{"compound": "Mg", "space_group": "P6_3/mmc, no. 194", "system": "mode I cleavage on (10-11), bulk interplanar distance at the cut d = 2.02 Å", "method": "r2SCAN+rVV10 on r2SCAN geometries", "remark": "not checked against measurements", "ideal work of separation to form two surfaces relaxed with (1×1) periodicity [J/m^2]": 1.604, "unrelaxed cleavage energy (total for both faces) [J/m^2]": 1.611, "rigid-block cohesive strength estimated at the separation of maximum traction in r2SCAN [GPa]": 8.59}
{"compound": "TaN", "space_group": "Fm-3m, no. 225", "system": "mode I cleavage on (110), a cut that shares one atomic plane's atoms between the two sides, with N outermost on one side and Ta on the other, reconstructed in a cell of 3.11 × 8.79 Å", "method": "RPBE on rescaled r2SCAN geometries", "remark": "not checked against measurements; in r2SCAN the structure is unstable, or nearly so, even before it's strained; may depend on the slab's thickness; the clean faces are a reconstruction, which may need heat to form; the slab may have begun to change phase, so it may depend on the thickness; the slab has begun to turn into another phase", "ideal work of separation to form two relaxed surfaces in the most favorable configuration found with r2SCAN [J/m^2]": 1.147}
{"compound": "InAs", "space_group": "F-43m, no. 216", "system": "mode I cleavage on (100), cleavage between adjacent In and As planes spaced 1.53 Å apart", "method": "PBEsol on rescaled r2SCAN geometries", "remark": "not checked against measurements; may be of another magnetic state; the clean faces are a reconstruction, which may need heat to form; may depend on the slab's thickness", "ideal work of separation to form two surfaces relaxed with (1×1) periodicity [J/m^2]": 2.29}
{"compound": "BaF2", "space_group": "Fm-3m, no. 225", "system": "mode I cleavage on (211), fluorite structure, cleaved between atomic layers 1.26 Å apart, both surfaces terminated by Ba and F", "method": "r²SCAN", "remark": "not checked against measurements; the clean faces are a reconstruction, which may need heat to form", "ideal work of separation to form two surfaces relaxed with (1×1) periodicity [J/m^2]": 1.072}
{"compound": "NiSi2", "space_group": "Fm-3m, no. 225", "system": "mode I cleavage on (100), CaF2-type, cut across a 1.35 Å interplanar gap to give one Si- and one Ni-terminated surface", "method": "RPBE on rescaled r2SCAN geometries", "remark": "not checked against measurements", "ideal work of separation to form two surfaces relaxed with (1×1) periodicity [J/m^2]": 2.77, "unrelaxed cleavage energy (total for both faces) [J/m^2]": 3.11, "rigid-block cohesive strength estimated at the separation of maximum traction in r2SCAN [GPa]": 21.6}
{"compound": "Ru", "space_group": "P6_3/mmc, no. 194", "system": "decohesion at a (0001) layer of vanadium atoms substituting for ruthenium, vanadium sheet concentration 3.95/nm², equivalent to 1 in every 4 primitive planar cells, neutral supercell, split at an interlayer distance of 2.13 Å", "method": "r2SCAN+rVV10 on r2SCAN geometries", "remark": "not checked against measurements; r2SCAN probably overstates the clean faces' magnetism", "energy per unit cross-sectional area to cleave into two relaxed surfaces [J/m^2]": 6.56}
{"compound": "TiSrO3", "space_group": "Pm-3m, no. 221", "system": "mode I cleavage on (110), cubic perovskite, step-terminated cut, periodic cell of 5.52 Å by 7.81 Å in the cleavage plane", "method": "PBEsol on rescaled r2SCAN geometries", "remark": "not checked against measurements; in r2SCAN the structure is unstable, or nearly so, even before it's strained; may depend on the slab's thickness", "ideal work of separation to form two relaxed surfaces in the most favorable configuration found with r2SCAN [J/m^2]": 2.26}
{"compound": "CeO2", "space_group": "Fm-3m, no. 225", "system": "mode I cleavage on (110), fluorite-type, stepped fracture plane, in-plane cell dimensions 3.85 Å and 10.88 Å", "method": "HSE06 on r2SCAN geometries", "remark": "not checked against measurements; may depend on the slab's thickness", "ideal work of separation to form two relaxed surfaces in the most favorable configuration found with r2SCAN [J/m^2]": 2.07}
{"compound": "Ir", "space_group": "Fm-3m, no. 225", "system": "decohesion at a (111) layer of manganese atoms substituting for iridium, manganese sheet concentration 3.91/nm², equivalent to 1 in every 4 primitive planar cells, neutral supercell, split at an interlayer distance of 2.22 Å", "method": "PBEsol on rescaled r2SCAN geometries", "remark": "not checked against measurements", "energy per unit cross-sectional area to cleave into two relaxed surfaces [J/m^2]": 5.43}
{"compound": "Si3N4", "space_group": "P6_3/m, no. 176", "system": "mode I cleavage on (11-21), β-Si3N4-type structure, a corrugated cut whose sides interlock by 0.52 Å, with Si outermost on both sides", "method": "r2SCAN+rVV10 on r2SCAN geometries", "remark": "not checked against measurements; a lower structure may be missing; may depend on the slab's thickness", "ideal work of separation to form two surfaces relaxed with (1×1) periodicity [J/m^2]": 6.35}
{"compound": "Mo", "space_group": "Im-3m, no. 229", "system": "decohesion at a (100) layer of selenium atoms substituting for molybdenum, selenium sheet concentration 2.52/nm², equivalent to 1 in every 4 primitive planar cells, neutral supercell, split at an interlayer distance of 1.58 Å", "method": "RPBE on rescaled r2SCAN geometries", "remark": "not checked against measurements; may be of another magnetic state", "energy per unit cross-sectional area to cleave into two relaxed surfaces [J/m^2]": 4.80}